Simulation summary

We ran a mean-field microkinetic model on rev-vdW-DF2 (worse than guessing on published processes) on thermal ALD of Rh on Rh(211) from Rh(acac)(CO)2, then O3, then H2 (doses: 10 Pa for 2 s then 100 Pa for 10 s then 100 Pa for 10 s, with 5 s purges, acac: acetylacetonate) (remark: this model missed its lab check; every site acts as a step edge in the model; the precursor already loosens a ligand as it lands; the model has no sink for the precursor's carbon, so any that stays limits growth; saturation is unsure, as dense layers rebuild the surface; the precursor may go on decomposing, so the real window may end far lower; the film may be impure) and found that its bottom of the ALD process temperature window, scan of 50–400 °C is 75 °C.
We ran a mean-field microkinetic model on rev-vdW-DF2 (worse than guessing on published processes) on thermal atomic layer deposition of ruthenium on Ru(0001) from (2,4-dimethylpentadienyl)(ethylcyclopentadienyl)ruthenium and then H2O (doses: 10 Pa for 2 s then 100 Pa for 10 s, with 5 s purges, dmpd: 2,4-dimethylpentadienyl) (remark: this model missed its lab check; the model has no sink for the precursor's carbon, so any that stays limits growth; rests on which adsorbates are assumed to crowd each other; the precursor may go on decomposing, so the real window may end far lower; the film may be impure; near this end, the cycles swing, perhaps falsely, and their mean is taken) and found that its bottom of the ALD process temperature window, scan of 50–400 °C is 325 °C.
We ran a mean-field microkinetic model on optB88-vdW//rev-vdW-DF2 (worse than guessing on published processes) on thermal ALD of Ir on Ir(111) using sequential pulses of CpIr(CO)2, O3 and H2 (doses: 10 Pa for 2 s then 100 Pa for 10 s then 100 Pa for 10 s, with 5 s purges) (remark: this model missed its lab check; the precursor already loosens a ligand as it lands; the model has no sink for the precursor's carbon, so any that stays limits growth) and found that its bottom of the ALD process temperature window, scan of 50–400 °C is 150 °C.